Computed values

formula; space group; theory; remark; mixing energy relative to CdSbBr and CdAsBr in the P21/m structure [meV/atom]
Cd4SbAs3Br4; Cm; HSE06+D3(BJ); doubtful: it includes the strain energy of another functional's geometry; 3.812